Simulation summary

| Formula | Case | Method | Remark | Result |
|---|---|---|---|---|
| Pca2_1 ZrO<sub>2</sub> (101) slab in vacuum (12 cation layers) | polar axis c, with 1 × (F⁻ added on the positive face and O replaced by F on the negative face) per 37 Å² cell | r2SCAN+rVV10 | not checked against measurements | mean cation q<sub>Bader</sub> (cation layer 1 from the +P face) 2.63 e; mean cation q<sub>Bader</sub> (cation layer 2 from the +P face) 2.67 e; mean cation q<sub>Bader</sub> (cation layer 3 from the +P face) 2.68 e; mean cation q<sub>Bader</sub> (cation layer 4 from the +P face) 2.68 e; mean cation q<sub>Bader</sub> (cation layer 5 from the +P face) 2.68 e; mean cation q<sub>Bader</sub> (cation layer 6 from the +P face) 2.68 e |
| amorphous InGaZnO4 | Zn atom (bonded to 3 O; to 4 O without the defect; 1.96 Å from the defect) at an O vacancy (charge 0; the missing O was bonded to 2 In, 1 Ga and 1 Zn; nearest metals In at 1.9 Å, Zn at 2.0 Å, Ga at 2.0 Å, In at 2.1 Å and Zn at 3.3 Å) | DFT-r2SCAN | not checked against measurements; a learned potential made the glass; with the core hole its sign may differ | initial-state Zn 1s core-level binding energy shift relative to the Zn average in the defect-free film 0.65 eV; initial-state contribution to the Zn 1s binding energy shift, referenced to the same atom with no defect present 0.34 eV |
| gaseous ZnCl(NEt2) | name: chloro(diethylamido)zinc | ωB97M-V//ωB97X-D3(BJ) | - | change in cation energy upon geometry optimization from the neutral structure -0.17 eV |
| gas-phase reaction [ZnMe(OiPr)]2 → 2 ZnMe(OiPr) | - | r2SCAN-D4//PBE0-D3(BJ) | not checked against measurements | dissociation enthalpy ΔH at 298 K 151.5 kJ mol⁻¹ |